We ran r2SCAN meta-GGA on Zr₂AuZn₂ in C2/m and found that its ε′(633 nm) is -4.8 and its imaginary part of the dielectric function at 633 nm is 19.

When Cu₂Te₂Se in P1̄ is calculated with r2SCAN meta-GGA, the average atomic basin volume of copper from Bader analysis is 15.4 Å^3, the average atomic basin volume of tellurium from Bader analysis is 32.4 Å^3 and the average atomic basin volume of selenium from Bader analysis is 26.3 Å^3.

When Ca₂Ni₃GaGe₄ in P4̄m2 is calculated with r2SCAN meta-GGA, the plasma frequency ωp is 4.88 eV, the rms electron group velocity at EF is 6.27 ×10⁵ m/s, the ρλ is 13.2 ×10⁻¹⁶ Ω m², the smallest principal plasma frequency is 3.92 eV, the Drude plasma energy (maximum over directions) is 5.30 eV and the figure of merit ρλ along the optimal transport axis is 11.4 ×10⁻¹⁶ Ω m².

We ran r²SCAN+rVV10 on Rb3OI in P63/mmc and found that its n(Rb 4p) per atom summed over filled states is 6.0, its mean energy of the filled rubidium 4p states measured from the valence band edge is -11.64 eV, its n(O 2p) per atom summed over filled states is 5.4, its mean energy of the filled oxygen 2p states measured from the valence band edge is -0.51 eV, its n(I 5p) per atom summed over filled states is 5.7 and its mean energy of the filled iodine 5p states measured from the valence band edge is -3.91 eV.

When LiPuBr₆ in C2/m is calculated with r²SCAN+rVV10 shifted to the HSE06 gap, the long-wavelength index of refraction is 2.29, the ion-clamped dielectric constant is 5.23, the index of refraction n for 589 nm light is 2.20, the birefringence in the long-wavelength limit is 0.117, the birefringence at 589 nm is 0.401 and the direct absorption onset at α = 1 μm⁻¹ is 1.48 eV.

When Zr₃Mn₂Ni in P4/mmm is calculated with r2SCAN meta-GGA, the average atomic basin volume of zirconium from Bader analysis is 16.9 Å^3, the average atomic basin volume of manganese from Bader analysis is 19.6 Å^3 and the average atomic basin volume of nickel from Bader analysis is 18.2 Å^3.

We ran r2SCAN meta-GGA on TbYO2(OH)2 in Pm and found that its me* is 0.50 m0.

We ran r2SCAN meta-GGA on Ti₈NiPd₃ in P4/mmm and found that its n(Ti 3d) per atom summed over filled states is 2.9, its mean energy of the filled titanium 3d states measured from the Fermi level is -1.54 eV, its n(Ni 3d) per atom summed over filled states is 8.8, its mean energy of the filled nickel 3d states measured from the Fermi level is -2.46 eV, its n(Pd 4d) per atom summed over filled states is 9.2 and its mean energy of the filled palladium 4d states measured from the Fermi level is -4.09 eV.

We ran r2SCAN meta-GGA on Zr₂TaGe₂ in P4/mbm and found that its K0 is 156 GPa.

We ran r²SCAN+rVV10 on Y₆C₂O in C2/m and found that its color coordinate L* is 64, its redness (a*) is 2, its CIELAB b* (+ yellow, − blue) is 4 and its CIELAB chroma C* is 5.

When KMnF4 in P21/c is calculated with r²SCAN+U, the stiffness matrix element C11 is 62.0 GPa, the stiffness matrix element C12 is 19.0 GPa, the stiffness matrix element C13 is 22.8 GPa, the stiffness matrix element C22 is 100 GPa, the stiffness matrix element C23 is 19.0 GPa and the stiffness matrix element C33 is 114 GPa.

When Ba3ZnTe2O9 in P-3m1 is calculated with r2SCAN meta-GGA, the dip position in the reflection spectrum is 490 nm and the R at the reflectance dip is 9 %.

When Sn₄Sb₂P in R3̄m is calculated with r²SCAN+rVV10, the average atomic basin volume of tin from Bader analysis is 25.2 Å^3, the average atomic basin volume of antimony from Bader analysis is 31.4 Å^3 and the average atomic basin volume of phosphorus from Bader analysis is 25.3 Å^3.

When CrNbMoO6 in C2/c is calculated with r²SCAN+U, the shear elastic modulus is 92.2 GPa, the Young's modulus is 243 GPa, the Poisson's ratio (μ) is 0.32, the ρ_calc is 5.67 g/cm^3, the inverse volume compressibility is 221 GPa and the universal elastic anisotropy index is 0.49.

When K2SrCdSb2 in Pmc21 is calculated with r²SCAN+rVV10, the average atomic basin volume of potassium from Bader analysis is 23.5 Å^3, the average atomic basin volume of strontium from Bader analysis is 21.5 Å^3, the average atomic basin volume of cadmium from Bader analysis is 26.9 Å^3 and the average atomic basin volume of antimony from Bader analysis is 51.7 Å^3.

We ran r2SCAN meta-GGA on V4Re in R-3m and found that its interband contribution to ε2 at 0.5 eV is 103, its interband contribution to ε2 at 0.75 eV is 55, its interband contribution to ε2 at 1 eV is 33, its interband contribution to ε2 at 1.25 eV is 29, its interband contribution to ε2 at 1.5 eV is 29 and its interband contribution to ε2 at 2 eV is 25.

When SrNi₂(PO₄)₂·2H₂O in C2/m is calculated with r²SCAN+U, the electron effective mass along the b axis is 14 m0 and the effective mass of electrons at an angle of 10° to [101] is 37 m0.

When Co2SbTe3 in Pm is calculated with r2SCAN meta-GGA, the stiffness matrix element C11 is 156 GPa, the stiffness matrix element C12 is 57.0 GPa, the stiffness matrix element C13 is 48.6 GPa, the stiffness matrix element C22 is 161 GPa, the stiffness matrix element C23 is 31.7 GPa and the stiffness matrix element C33 is 191 GPa.

We ran r2SCAN meta-GGA on YCo₂In in Pmma and found that its Co–Co nearest-neighbor distance is 2.43 Å, its Y–Co nearest-neighbor distance is 2.73 Å and its Co–In nearest-neighbor distance is 2.80 Å.

We ran r2SCAN meta-GGA on V₂WAl in Ama2 and found that its enthalpy of formation is -0.17 eV per atom.

When the 193Ir Mössbauer spectrum of Sr3Ir7Ga2 in R-3m is calculated with r2SCAN meta-GGA, the mean isomer shift δ with respect to metallic iridium is 0.71 mm/s.

We ran r²SCAN+U on CaFeSn(PO4)3 in R3c and found that its stiffness matrix element C11 is 218 GPa, its stiffness matrix element C12 is 98.2 GPa, its stiffness matrix element C13 is 92.2 GPa, its stiffness matrix element C33 is 197 GPa, its stiffness matrix element C44 is 58.5 GPa and its stiffness matrix element C14 is -2.7 GPa.

We ran r2SCAN meta-GGA on BaIr₂Al₃ in Cmcm and found that its average Ba Bader charge is 1.15 e, its average Ir Bader charge is -3.06 e and its average Al Bader charge is 1.65 e.

We ran r²SCAN+U on SrLaTiO₄ in Aem2 and found that its width of the fully spin-polarized energy window below the VBM is 3.42 eV and its spin splitting between the conduction band edges is 0.12 eV.

When Bi₂CoO₅ in C2/c is calculated with r²SCAN+U shifted to the HSE06 gap, the long-wavelength index of refraction is 3.42, the ion-clamped dielectric constant is 11.7, the index of refraction n for 589 nm light is 2.40, the birefringence in the long-wavelength limit is 1.304, the birefringence at 589 nm is 0.613 and the direct absorption onset at α = 1 μm⁻¹ is 0.59 eV.

When RhPt₃Sb₄ in P2/m is calculated with r2SCAN meta-GGA, the stiffness matrix element C46 is 0.7 GPa.

We ran r2SCAN meta-GGA on Sr₂Zn₃InSn₄ in P4̄m2 and found that its electric field gradient Vzz at Sr is 1.35 ×10²¹ V/m², its EFG asymmetry parameter η at the Sr site is 0.42, its size of the Sr NMR quadrupolar coupling CQ is 9.96 MHz, its frequency of the uppermost Sr NQR line is 1.64 MHz, its electric field gradient Vzz at In is -6.99 ×10²¹ V/m² and its EFG asymmetry parameter η at the In site is 0.00.

We ran r2SCAN meta-GGA on Y₃Ga₄Al₇ in C2/m and found that its unscreened plasma energy of the conduction electrons is 3.74 eV, its minimum Drude plasma frequency over polarization directions is 3.44 eV, its first (lowest) plasmon energy is 14.67 eV, its localised surface plasmon Q factor (−ε1/ε2) for 633 nm light is 0.14, its opaque-surface solar absorptance α_sol is 33 % and its daylight transmission at 10 nm thickness is 14 %.

We ran r2SCAN meta-GGA on La₅Co₃ in P1̄ and found that its n(La 5d) per atom summed over filled states is 2.3, its mean energy of the filled lanthanum 5d states measured from the Fermi level is -1.60 eV, its n(La 4f) per atom summed over filled states is 0.2, its mean energy of the filled lanthanum 4f states measured from the Fermi level is -1.30 eV, its n(Co 3d) per atom summed over filled states is 7.9 and its mean energy of the filled cobalt 3d states measured from the Fermi level is -1.67 eV.

We ran r²SCAN+rVV10 on Cs₂AmCl₆ in I4/mmm and found that its calculated Eg is 0.48 eV.

We ran r²SCAN+rVV10 on C₅H₉NO₂ in P2₁2₁2₁ and found that its electron effective mass for density of states calculations is 6.8 m0, its CB effective density of states at 300 K is 4.5e+20 per cm³, its energy offset of the second conduction band from the first is 0.00 eV, its mh* is 6.2 m0, its mdh* is 5.0 m0 and its VB effective density of states at 300 K is 2.8e+20 per cm³.

We ran r²SCAN shifted to the HSE06 gap on Mg3Se2S in Immm and found that its long-wavelength index of refraction is 2.36, its ion-clamped dielectric constant is 5.56, its index of refraction n for 589 nm light is 2.46, its birefringence in the long-wavelength limit is 0.001, its birefringence at 589 nm is 0.002 and its Abbe number is 19.